{"compound": "Sn solute at the Σ9 (114)[11̄0] STGB in fcc Ir", "system": "number of solute atoms per unit GB area = 0.8 nm⁻²", "method": "RPBE", "remark": "the same calculation in r2SCAN missed its lab check; a lower structure may exist", "strongest-binding-site segregation energy, relative to the most stable site in bulk Ir (negative if bound) [eV]": -1.15}